Computed values

| compound | system | functional | remark | result |
|---|---|---|---|---|
| gaseous P4 | name: tetraphosphorus | ωB97M-V//ωB97X-D3(BJ) | - | P 3p share of the extra electron's orbital in the relaxed anion 93 %; root-mean-square radius of the extra electron's orbital in the relaxed anion 2.4 Å |
| gaseous PCl2(OSiMe3) | name: dichloro(trimethylsiloxy)phosphine | ωB97M-V//ωB97X-D3(BJ) | - | P 3p share of the extra electron's orbital in the relaxed anion 71 %; Cl 3p share of the extra electron's orbital in the relaxed anion 17 %; O 2p share of the extra electron's orbital in the relaxed anion 8 %; root-mean-square radius of the extra electron's orbital in the relaxed anion 1.8 Å |
| gaseous Pt(PF3)2 | name: bis(trifluorophosphine)platinum | ωB97M-V//ωB97X-D3(BJ) | - | P 3p share of the extra electron's orbital in the relaxed anion 42 %; Pt 6s share of the extra electron's orbital in the relaxed anion 18 %; F 2p share of the extra electron's orbital in the relaxed anion 7 %; P 3s share of the extra electron's orbital in the relaxed anion 4 %; share of the extra electron's orbital in the relaxed anion that lies outside the free atoms' occupied shells 25 %; root-mean-square radius of the extra electron's orbital in the relaxed anion 2.4 Å |
| gaseous RhH(PF3)3 | name: hydridotris(trifluorophosphine)rhodium | ωB97M-V//ωB97X-D3(BJ) | - | P 3p share of the extra electron's orbital in the relaxed anion 29 %; Rh 4d share of the extra electron's orbital in the relaxed anion 26 %; H 1s share of the extra electron's orbital in the relaxed anion 22 %; F 2p share of the extra electron's orbital in the relaxed anion 6 %; Rh 5s share of the extra electron's orbital in the relaxed anion 5 %; share of the extra electron's orbital in the relaxed anion that lies outside the free atoms' occupied shells 10 % |
| gaseous PH2(OSiMe3) | name: (trimethylsiloxy)phosphine | ωB97M-V//ωB97X-D3(BJ) | the ion is at best metastable | P 3p share of the extra electron's orbital in the relaxed anion 71 %; O 2p share of the extra electron's orbital in the relaxed anion 21 %; share of the extra electron's orbital in the relaxed anion that lies outside the free atoms' occupied shells 4 %; root-mean-square radius of the extra electron's orbital in the relaxed anion 2.0 Å |
| gaseous PH(iPr) | name: hydrido(isopropyl)phosphorus | ωB97M-V//ωB97X-D3(BJ) | - | P 3p share of the extra electron's orbital in the relaxed anion 93 %; root-mean-square radius of the extra electron's orbital in the relaxed anion 1.8 Å |
| gaseous P(OMe) | name: methoxophosphorus | ωB97M-V//ωB97X-D3(BJ) | - | P 3p share of the extra electron's orbital in the relaxed anion 92 %; root-mean-square radius of the extra electron's orbital in the relaxed anion 1.8 Å |
| gaseous P(OH) | name: hydroxophosphorus | ωB97M-V//ωB97X-D3(BJ) | - | P 3p share of the extra electron's orbital in the relaxed anion 93 %; root-mean-square radius of the extra electron's orbital in the relaxed anion 1.8 Å |
| gaseous Ni(PF3)2 | name: bis(trifluorophosphine)nickel | ωB97M-V//ωB97X-D3(BJ) | - | P 3p share of the extra electron's orbital in the relaxed anion 32 %; Ni 4s share of the extra electron's orbital in the relaxed anion 28 %; Ni 3d share of the extra electron's orbital in the relaxed anion 6 %; F 2p share of the extra electron's orbital in the relaxed anion 5 %; share of the extra electron's orbital in the relaxed anion that lies outside the free atoms' occupied shells 23 %; root-mean-square radius of the extra electron's orbital in the relaxed anion 2.3 Å |
| gaseous PH(CF3) | name: hydrido(trifluoromethyl)phosphorus | ωB97M-V//ωB97X-D3(BJ) | - | P 3p share of the extra electron's orbital in the relaxed anion 91 %; root-mean-square radius of the extra electron's orbital in the relaxed anion 1.6 Å |
| gaseous PEt | name: ethylphosphorus | ωB97M-V//ωB97X-D3(BJ) | - | P 3p share of the extra electron's orbital in the relaxed anion 92 %; root-mean-square radius of the extra electron's orbital in the relaxed anion 1.9 Å |
| gaseous IrH(PF3)3 | name: hydridotris(trifluorophosphine)iridium | ωB97M-V//ωB97X-D3(BJ) | - | P 3p share of the extra electron's orbital in the relaxed anion 32 %; Ir 5d share of the extra electron's orbital in the relaxed anion 22 %; H 1s share of the extra electron's orbital in the relaxed anion 20 %; F 2p share of the extra electron's orbital in the relaxed anion 6 %; Ir 6s share of the extra electron's orbital in the relaxed anion 5 %; share of the extra electron's orbital in the relaxed anion that lies outside the free atoms' occupied shells 12 % |
| gaseous POBr | name: bromooxophosphorus | ωB97M-V//ωB97X-D3(BJ) | - | P 3p share of the extra electron's orbital in the relaxed anion 68 %; O 2p share of the extra electron's orbital in the relaxed anion 23 %; Br 4p share of the extra electron's orbital in the relaxed anion 5 %; root-mean-square radius of the extra electron's orbital in the relaxed anion 1.7 Å |
| gaseous PBr3 | name: phosphorus tribromide | ωB97M-V//ωB97X-D3(BJ) | - | P 3p share of the extra electron's orbital in the relaxed anion 61 %; Br 4p share of the extra electron's orbital in the relaxed anion 35 %; root-mean-square radius of the extra electron's orbital in the relaxed anion 2.0 Å |
| gaseous PPhCl2 | name: dichloro(phenyl)phosphine | ωB97M-V//ωB97X-D3(BJ) | - | P 3p share of the extra electron's orbital in the relaxed anion 71 %; Cl 3p share of the extra electron's orbital in the relaxed anion 18 %; C 2p share of the extra electron's orbital in the relaxed anion 9 %; root-mean-square radius of the extra electron's orbital in the relaxed anion 2.0 Å |